Calculated properties

* Mg3ZnIn8S16 (magnesium zinc indium sulfide) (#10): an optimally tuned hybrid with spin-orbit coupling computed band-gap energy 2.38 eV